amorphous gallium-zinc oxide (2:1 Ga:Zn), O atom (neighbours Ga at 1.82 Å (which has 4 O), Ga at 1.83 Å (4 O), Zn at 2.01 Å (5 O)), no defects, quench #7, broadening = 1 eV, energy calibrated to expt. ZnO peak by LAK with a full core hole on r²SCAN geometries (remark: not checked against measurements; a learned potential made the glass) -> oxygen K-edge photoabsorption cross section at peak 1 of 2 1.08 Mb, absolute height of the 2nd of 2 peaks in the oxygen K-edge absorption spectrum 0.39 Mb
amorphous In-Ga-Zn oxide (In:Ga:Zn = 2:3:1), O atom (neighbours Ga at 1.81 Å (which has 5 O), Ga at 1.83 Å (5 O), In at 2.09 Å (6 O)), defect-free, quenched sample 6, 1 eV broadening, energy scale calibrated to ZnO's measured peak by LAK with a full core hole on r²SCAN geometries (remark: not checked against measurements; a learned potential made the glass) -> oxygen K-edge photoabsorption cross section at peak 1 of 4 0.81 Mb, absolute height of the 2nd of 4 peaks in the oxygen K-edge absorption spectrum 0.65 Mb, O K-edge absorption cross section at the 3rd of 4 peaks 0.88 Mb, O K-edge XAS peak cross-section (peak 4 of 4) 0.78 Mb
amorphous gallium-zinc oxide (1:2 Ga:Zn), mean spectrum of 8 random O atoms, no defects, quench #1, broadening = 1 eV, energy calibrated to expt. ZnO peak by r²SCAN with half a core hole (remark: not checked against measurements; a learned potential made the glass) -> O K-edge XAS cross section at the maximum of the sole peak 1.06 Mb
amorphous Ga-Zn oxide (Ga:Zn = 1:5), O atom (neighbours Zn at 1.88 Å (which has 3 O), Zn at 1.96 Å (4 O), Zn at 2.00 Å (4 O), Zn at 2.08 Å (4 O)), defect-free, quenched sample 4, 1 eV broadening, energy scale calibrated to ZnO's measured peak by r²SCAN with a full core hole (remark: not checked against measurements; a learned potential made the glass) -> oxygen K-edge photoabsorption cross section at peak 1 of 4 0.90 Mb, absolute height of the 2nd of 4 peaks in the oxygen K-edge absorption spectrum 1.02 Mb, O K-edge absorption cross section at the 3rd of 4 peaks 0.52 Mb, O K-edge XAS peak cross-section (peak 4 of 4) 0.40 Mb
amorphous indium-gallium oxide (1:5 In:Ga), O atom (neighbours Ga at 1.84 Å (which has 5 O), Ga at 1.98 Å (5 O), In at 2.07 Å (6 O)), no defects, quench #1, broadening = 1 eV, energy calibrated to expt. ZnO peak by r²SCAN with a full core hole (remark: not checked against measurements; a learned potential made the glass) -> oxygen K-edge photoabsorption cross section at peak 1 of 4 1.00 Mb, absolute height of the 2nd of 4 peaks in the oxygen K-edge absorption spectrum 0.72 Mb, O K-edge absorption cross section at the 3rd of 4 peaks 0.78 Mb, O K-edge XAS peak cross-section (peak 4 of 4) 0.75 Mb
amorphous In-Zn oxide (In:Zn = 1:1), O atom (neighbours Zn at 1.95 Å (which has 4 O), Zn at 2.00 Å (5 O), In at 2.20 Å (6 O), In at 2.35 Å (6 O)), defect-free, quenched sample 6, 1 eV broadening, energy scale calibrated to ZnO's measured peak by r²SCAN with a full core hole (remark: not checked against measurements; a learned potential made the glass) -> oxygen K-edge photoabsorption cross section at peak 1 of 3 1.21 Mb, absolute height of the 2nd of 3 peaks in the oxygen K-edge absorption spectrum 0.62 Mb, O K-edge absorption cross section at the 3rd of 3 peaks 0.50 Mb
amorphous Ga-Zn oxide (Ga:Zn = 1:1), O atom (neighbours Ga at 1.86 Å (which has 4 O), Ga at 1.86 Å (5 O), Zn at 2.21 Å (4 O), Zn at 2.27 Å (5 O); 2.61 Å from the defect) at an O vacancy (charge +2; the missing O was bonded to 2 Ga and 1 Zn; nearest metals Zn at 1.5 Å, Ga at 2.1 Å, Ga at 2.9 Å, Zn at 3.1 Å and Ga at 3.3 Å), 1 eV broadening, energy scale calibrated to ZnO's measured peak by r²SCAN with a full core hole (remark: not checked against measurements; a learned potential made the glass; includes a lasting rearrangement of the glass) -> oxygen K-edge photoabsorption cross section at peak 1 of 3 1.24 Mb, absolute height of the 2nd of 3 peaks in the oxygen K-edge absorption spectrum 0.78 Mb, O K-edge absorption cross section at the 3rd of 3 peaks 0.39 Mb
amorphous In-Ga-Zn oxide (In:Ga:Zn = 10:1:1), O atom (neighbours In at 2.04 Å (which has 6 O), In at 2.05 Å (5 O), In at 2.11 Å (6 O)), defect-free, quenched sample 5, 1 eV broadening, energy scale calibrated to ZnO's measured peak by LAK with a full core hole on r²SCAN geometries (remark: not checked against measurements; a learned potential made the glass) -> oxygen K-edge photoabsorption cross section at peak 1 of 3 0.97 Mb, absolute height of the 2nd of 3 peaks in the oxygen K-edge absorption spectrum 0.66 Mb, O K-edge absorption cross section at the 3rd of 3 peaks 0.66 Mb
amorphous gallium-zinc oxide (5:1 Ga:Zn), O atom (of a hydroxyl; neighbours Ga at 1.88 Å (which has 4 O), Ga at 1.91 Å (5 O); H at 0.997 Å; 1.0 Å from the defect) at interstitial H (charge +1; as a hydroxyl; nearest metals Ga at 2.5 Å, Ga at 2.6 Å, Ga at 2.6 Å, Ga at 2.7 Å and Ga at 3.3 Å), smeared by 1 eV, energy axis anchored to the peak position measured for ZnO by r²SCAN with a full core hole (remark: not checked against measurements; a learned potential made the glass; includes a lasting rearrangement of the glass) -> oxygen K-edge photoabsorption cross section at peak 1 of 2 0.78 Mb, absolute height of the 2nd of 2 peaks in the oxygen K-edge absorption spectrum 1.44 Mb
amorphous oxide with a metal composition of In:Ga:Zn = 3:2:1, O atom (neighbours In at 2.10 Å (which has 6 O), In at 2.18 Å (6 O), In at 2.19 Å (5 O), In at 2.64 Å (6 O)), no defects, quench #8, broadening = 1 eV, energy calibrated to expt. ZnO peak by r²SCAN with half a core hole (remark: not checked against measurements; a learned potential made the glass) -> oxygen K-edge photoabsorption cross section at peak 1 of 2 1.13 Mb, absolute height of the 2nd of 2 peaks in the oxygen K-edge absorption spectrum 0.89 Mb
amorphous oxide with a metal composition of In:Ga:Zn = 2:1:2, mean spectrum of 8 random O atoms, no defects, quench #6, broadening = 1 eV, energy calibrated to expt. ZnO peak by r²SCAN with a full core hole (remark: not checked against measurements; a learned potential made the glass) -> O K-edge XAS cross section at the maximum of the sole peak 0.92 Mb
non-crystalline InGaZnO4 formed by cooling at 270 kelvin per picosecond, O atom (neighbours Ga at 1.83 Å (which has 4 O), Zn at 1.89 Å (4 O), Ga at 1.92 Å (5 O)), no defects, quench #8, broadening = 1 eV, energy calibrated to expt. ZnO peak by r²SCAN with half a core hole (remark: not checked against measurements; a learned potential made the glass) -> oxygen K-edge photoabsorption cross section at peak 1 of 4 1.07 Mb, absolute height of the 2nd of 4 peaks in the oxygen K-edge absorption spectrum 0.94 Mb, O K-edge absorption cross section at the 3rd of 4 peaks 0.91 Mb, O K-edge XAS peak cross-section (peak 4 of 4) 0.56 Mb
amorphous In-Ga oxide (In:Ga = 1:2), O atom (neighbours Ga at 1.87 Å (which has 5 O), Ga at 1.88 Å (4 O), In at 2.14 Å (6 O)), defect-free, quenched sample 2, 1 eV broadening, energy scale calibrated to ZnO's measured peak by r²SCAN with a full core hole (remark: not checked against measurements; a learned potential made the glass) -> oxygen K-edge photoabsorption cross section at peak 1 of 3 1.13 Mb, absolute height of the 2nd of 3 peaks in the oxygen K-edge absorption spectrum 1.12 Mb, O K-edge absorption cross section at the 3rd of 3 peaks 0.49 Mb
amorphous In-Zn oxide (In:Zn = 5:1), O atom (neighbours Zn at 2.00 Å (which has 4 O), In at 2.14 Å (5 O), In at 2.19 Å (5 O), In at 2.23 Å (7 O)), defect-free, quenched sample 3, 1 eV broadening, energy scale calibrated to ZnO's measured peak by r²SCAN with half a core hole (remark: not checked against measurements; a learned potential made the glass) -> oxygen K-edge photoabsorption cross section at peak 1 of 4 1.10 Mb, absolute height of the 2nd of 4 peaks in the oxygen K-edge absorption spectrum 0.90 Mb, O K-edge absorption cross section at the 3rd of 4 peaks 1.00 Mb, O K-edge XAS peak cross-section (peak 4 of 4) 0.48 Mb
amorphous indium-zinc oxide (1:5 In:Zn), O atom (neighbours Zn at 2.01 Å (which has 4 O), Zn at 2.01 Å (4 O), In at 2.16 Å (5 O), In at 2.27 Å (6 O)), no defects, quench #1, broadening = 1 eV, energy calibrated to expt. ZnO peak by r²SCAN with a full core hole (remark: not checked against measurements; a learned potential made the glass) -> oxygen K-edge photoabsorption cross section at peak 1 of 2 1.03 Mb, absolute height of the 2nd of 2 peaks in the oxygen K-edge absorption spectrum 1.02 Mb
amorphous oxide with a metal composition of In:Ga:Zn = 4:1:1, O atom (neighbours Ga at 1.93 Å (which has 4 O), In at 2.11 Å (5 O), In at 2.13 Å (5 O), In at 2.24 Å (6 O)), no defects, quench #5, broadening = 1 eV, energy calibrated to expt. ZnO peak by r²SCAN with a full core hole (remark: not checked against measurements; a learned potential made the glass) -> oxygen K-edge photoabsorption cross section at peak 1 of 5 1.08 Mb, absolute height of the 2nd of 5 peaks in the oxygen K-edge absorption spectrum 0.72 Mb, O K-edge absorption cross section at the 3rd of 5 peaks 0.82 Mb, O K-edge XAS peak cross-section (peak 4 of 5) 0.45 Mb, O K-edge XAS peak cross-section (peak 5 of 5) 0.47 Mb